Simulation summary

The Hg_Tl defect (9-fold site) in GdTl₉Te₆ (I4/m) (1 in every 18 substituted) was studied in MS-PBEl (remark: doubtful: it includes the strain energy of another functional's geometry), where its substitution energy equals 0.70 eV.

Within vdW-DF-C09, the Nb_Mo defect in MoInF₆ (R3̄) (1 in every 4 substituted) (remark: doubtful: it includes the strain energy of another functional's geometry) is found to have a substitution energy of -1.65 eV.

Within r²SCAN, the Si_Ga defect (12-fold site) in UIrGa₅ (P4/mmm) (1 in every 20 substituted) is found to have a substitution energy of 0.10 eV.

Within GGA-PBEsol, the La_Y defect in Y₃AlO (Pm3̄m) (1 in every 24 substituted) is found to have a substitution energy of 0.26 eV.

Within r2SCAN+SOC, the Zn_Ge defect in copper germanium telluride (Cu₂GeTe₃) (Cm) (1 in every 5 substituted) (remark: doubtful: it includes the strain energy of another functional's geometry) is found to have a substitution energy of -0.94 eV.

Within GGA-PBEsol, the Sc_Ti defect in Cu3Au-type TiIr₃ (1 in every 8 substituted) is found to have a substitution energy of 0.52 eV.

The Pb_Te defect (site 1 of 5) in Ga₇Te₁₀ (R32) (1 in every 20 substituted) was studied in r²SCAN (remark: doubtful: it includes the strain energy of another functional's geometry), where its substitution energy equals 1.85 eV.

The Ag_Cu defect (next to 6 Pd and 2 Pt) in PtPd₅Cu₆ (C2/m) (1 in every 18 substituted) was studied in PET-OMAD-S (machine-learned potential), where its substitution energy equals 0.52 eV.

S substituting for B in NiB (Cmcm) (1 in 12) was studied in HSE06, where its substitution energy equals 2.91 eV.

Ni substituting for Ge in rutile GeO2 (P42/mnm) (1 in 16) was studied in HSE06 (remark: doubtful: it includes the strain energy of another functional's geometry), where its substitution energy equals 3.47 eV.

Within HSE06, the Ga_Ti defect (11-fold site) in omega-titanium (1 in every 36 substituted) (remark: doubtful: it includes the strain energy of another functional's geometry) is found to have a substitution energy of -0.65 eV.

Within TM, the S_C defect in 211 MAX phase vanadium aluminium carbide (1 in every 8 substituted) (remark: doubtful: it includes the strain energy of another functional's geometry) is found to have a substitution energy of 1.58 eV.